Q: What does HSE06 on r2SCAN+rVV10 geometries give for Ca substituting for Zn at the 180° domain wall on (21-30) in wurtzite ZnO (IDB* structure, kink-kink separation 2.5 cells, kink-mediated wall motion using the existing kinks, defect charge state q = 0, areal density 1/(89 Å²) on the wall) (remark: not checked against measurements)?
A: The energy barrier for the domain wall to step through the defect in the easier direction is 0.377 eV, the activation energy for the domain wall to step through the defect (harder direction) is 0.383 eV, the highest overall energy barrier for domain-wall motion past the defect in the easier direction is 0.591 eV, the overall energy barrier for the domain wall to pass the defect, harder direction is 0.622 eV and the total barrier to moving the same area of domain wall with no defect present is 0.486 eV.

Q: What does HSE06 on r2SCAN+rVV10 geometries give for Yb substituting for Ga at the 180° domain wall on (21-30) in wurtzite GaN (IDB* structure, kink-kink separation 2.5 cells, kink-mediated wall motion using the existing kinks, defect charge state q = 0, areal density 1/(87 Å²) on the wall) (remark: not checked against measurements)?
A: The energy barrier for the domain wall to step through the defect in the easier direction is 0.880 eV, the activation energy for the domain wall to step through the defect (harder direction) is 0.893 eV, the highest overall energy barrier for domain-wall motion past the defect in the easier direction is 1.247 eV, the overall energy barrier for the domain wall to pass the defect, harder direction is 1.323 eV and the total barrier to moving the same area of domain wall with no defect present is 1.137 eV.